First-principles data

| Crystal | Space group | Case | Functional | Remark | Result |
|---|---|---|---|---|---|
| HfTaSi<sub>2</sub> | P4/mmm | neutral silicon vacancy defect (next to 4 Hf and 2 Ta), 32-atom supercell, elemental reference states | optB88-vdW | doubtful: it includes the strain energy of another functional's geometry | E<sub>f</sub> 1.70 eV |
| Ga<sub>2</sub>CO | P3m1 | phosphorus-on-carbon substitution, 1 out of 9 | PBE | - | density of states within about 0.4 eV of the Fermi energy 0.101 states/eV per atom |
| WMoAl<sub>10</sub> | P312 | indium-on-aluminum substitution (site 3 of 5), 1 out of 30 | PBE | - | ΔE<sub>sub</sub> 1.28 eV |
| Pd<sub>2</sub>AgSn<sub>2</sub> | P3m1 | neutral palladium on the silver site, 30-atom supercell, elemental reference states | rSCAN | doubtful: it includes the strain energy of another functional's geometry | E<sub>f</sub> -0.46 eV |
| matlockite PbFCl | - | (100) facet, film 10.2 angstroms in thickness | PET-MAD-S 1.6 (machine-learned potential) | - | surface formation energy 0.38 J/m2 |
| CuAg<sub>3</sub>I<sub>4</sub> | P-43m | - | GFN1-xTB (tight binding) | - | harmonic mean of the directional hole effective masses 0.709 m0; Hill shear modulus 10.81 GPa; polycrystalline Young's modulus (Hill) 30.03 GPa; highest Gamma-point phonon wavenumber of the calculated cell 172.4 cm⁻¹; mixing enthalpy with respect to F-43m CuI and F-43m AgI -8.190 meV atom⁻¹; Poisson's ratio (Voigt–Reuss–Hill average) 0.389 |
| MoSeTe | P2<sub>1</sub>/m | sheet, 2-layer stack | PBE+D3(BJ) | - | density of states within about 0.2 eV of the Fermi energy 0.333 states/eV per atom |
| HfO2 | - | (001) film, about 8 Å thick | PBE | - | a 6.896 angstrom; b-axis lattice constant 6.896 angstrom; mean nearest-neighbour distance 2.005 angstrom; thickness t measured between outermost atomic centres 6.379 angstrom |